Compound  Symmetry  Method  Result
Heusler Ni2MnGe  Fm-3m, cubic  DFT-r2SCAN  energy of the cheapest swap of two unlike atoms 0.76 eV
Ga2GeO5  Pnnm  r²SCAN (on a learned potential's structures, which DFT didn't relax again where its forces were small, with any size correction from that potential's own relaxations)  migration barrier for interstitial Cu along the easiest path 2.168 eV